[binary-encounter-Bethe (BEB) theory on Hartree-Fock orbitals with an ωB97M-V threshold] gaseous SiMe3(NH2), name: aminotrimethylsilane (remark: not checked against measurements): kiz (Maxwellian, Te = 2 eV) = 2.9e-16 m³/s, kiz (Maxwellian, Te = 3 eV) = 2.5e-15 m³/s, kiz (Maxwellian, Te = 5 eV) = 1.7e-14 m³/s, kiz (Maxwellian, Te = 10 eV) = 9.6e-14 m³/s